Simulation summary

[LDA] Ca2Ga3Al (#8), (010) facet, 4.5 Å film (remark: doubtful: it includes the strain energy of another functional's geometry): surface energy = 1.08 J/m2
[r²SCAN+D3(BJ)-ATM] SrLaGaO4 (strontium lanthanum gallate) (#107), (100) facet, 5.8 Å film: electron affinity = 1.82 eV
[MACE-MPA-0 (machine-learned potential)] K6O2Se (P-31m), (11-20) surface, 6.9 Å film: surface energy = 0.20 J/m2
[PBEsol] MnPt2Ag (P4/mmm): density of states within about 0.4 eV of the Fermi level = 0.688 states/eV per atom, largest spin moment on one atom = 3.401 μB
[LDA] V5S4 (#87), P_S center, 1 in 12 (remark: doubtful: it includes the strain energy of another functional's geometry): substitution energy = 0.72 eV
[HSE06] Pt5Ge2 (#15) (remark: doubtful: it includes the strain energy of another functional's geometry): formation energy = -0.47 eV/atom
[r²SCAN+SOC] SrCaF2 (#166), (11-20) facet, 12.3 Å film: work function = 2.36 eV
[PBEsol] Co3Cu3S8 (#166), Cu_Co⁰ center, 28-atom cell: density of states within about 0.4 eV of the Fermi level = 0.624 states/eV per atom